{"compound": "[AgCl3]2− in water", "system": "trigonal planar, singlet", "method": "B3LYP-D4/C-PCM with no outer waters", "bond length from Ag to Cl [Å]": 2.555}